Calculated properties

Zr5ZnSb2 (space group I4/mcm, No. 140) was studied in r2SCAN, where its energy of formation equals -0.67 eV/atom.